{"formula": "reaction Si2Cl6* → 2 SiCl3* on Ni-terminated δ-Ni2Si(100) (axes b < a < c) precovered with 3.8 CO per nm²", "case": "1.05 nm² surface supercell", "xc": "RPBE//rev-vdW-DF2", "remark": "the layer rearranges into a higher form than its reference, and a lower one may exist; DFT didn't follow the whole path; the reactant is unbound in this method, so this means little", "transition-state energy relative to the adsorbed reactant [eV]": 2.61}
{"formula": "bare IrO2(110)", "case": "etch step *Ir + *OH + HBr(g) → *Ir-Br + H2O(g) (HBr turning OH into H2O; once the site has reacted with 1 HBr), 1.20 nm² cell", "xc": "RPBE//r2SCAN+rVV10", "remark": "not checked against measurements; a better way to the gas may need less", "E_des of the gaseous product [eV]": 1.49}
{"formula": "clean Si(001)-2×1 at an in-plane strain of +3.0%", "case": "neutral S atom on Si's site, surface cell area 2.51 nm²", "xc": "r2SCAN+rVV10", "remark": "this method missed its lab check; a bare dimer is flat rather than buckled in some state; on this stretched face a flat dimer may be lower; the dopant has lost some of that site's bonds; the reference's carrier lies at the surface, so it depends on that one's depth", "ΔE_seg (L9 → L1, surface layer), <0 favourable [eV]": -2.82, "segregation energy from layer 9 to layer 3 (beneath a dimer row), negative if favorable [eV]": -1.17}
{"formula": "amorphous gallium-zinc oxide (1:5 Ga:Zn)", "case": "O atom (bonded to 1 Ga and 2 Zn; 2.73 Å from the defect) at interstitial H (charge -1; as H on metal; nearest metals Zn at 1.6 Å, Zn at 1.7 Å, Zn at 2.5 Å, Zn at 3.0 Å and Ga at 3.0 Å)", "xc": "r²SCAN", "remark": "not checked against measurements; a learned potential made the glass; usually not the lowest form at this charge; includes a lasting rearrangement of the glass; without the cell's charged background, about 0.2 eV higher per unit of positive charge; with the core hole its sign may differ", "initial-state ΔBE(O 1s) vs. the O mean in the defect-free film [eV]": -0.13, "initial-state O 1s core-level binding energy shift relative to the same atom in the defect-free structure [eV]": -0.18}
{"formula": "pristine anatase TiO2(001)", "case": "etch step *TiCl3 + HCl(g) → *TiCl3-Cl + H (on 1 Cl) (HCl splitting its H-Cl bond; once the site has reacted with 3 HCl), surface unit cell of 1.28 nm²", "xc": "rev-vdW-DF2//r2SCAN+rVV10", "remark": "not checked against measurements; the surface is metastable, as it has a lower form", "ΔE_ads before reaction (negative if bound) [eV]": -0.35}
{"formula": "amorphous indium-zinc oxide (1:1 In:Zn)", "case": "O atom (bonded to 4 Zn; 3.01 Å from the defect) at interstitial H (charge -1; as H on metal; nearest metals Zn at 1.7 Å, Zn at 1.8 Å, Zn at 2.8 Å, Zn at 3.1 Å and In at 3.5 Å)", "xc": "LAK on r2SCAN geometries", "remark": "such values missed their lab check; a learned potential made the glass; usually not the lowest form at this charge", "¹⁷O quadrupole coupling C_Q (eQV_zz/h) [MHz]": 2.35}
{"formula": "MFM capacitor at 0 V (ferroelectric: tetragonal P4mm BaTiO3 (001), both electrodes: Pt (001))", "case": "17 cation planes thick, ending in TiO2, fcc Pt strained to fit the film, abrupt single-domain model, with Nb in place of all the outermost cations at its top interface, polarized toward the top interface, reached by spontaneous reversal from the opposite polarity", "xc": "LDA on r2SCAN+rVV10 geometries", "remark": "not checked against measurements; a band edge may be pinned at the Fermi level; carriers spilled into the film in r2SCAN+rVV10, so barriers and fields reflect a pinned band edge, not the interface in the reference capacitor", "shift of the top interface's electron barrier from the stoichiometric interface's (with the stoichiometric capacitor polarized the opposite way) [eV]": 0.22}
{"formula": "Cu", "sg": "Fm-3m, cubic", "case": "random substitution of copper by sulfur, N_defects/N_sites = 2.9/100", "xc": "GGA-PBEsol", "typical S–S nearest-neighbor distance [Å]": 3.91, "typical separation of S from its nearest Cu neighbour [Å]": 2.42, "typical Cu–Cu nearest-neighbor distance [Å]": 2.50}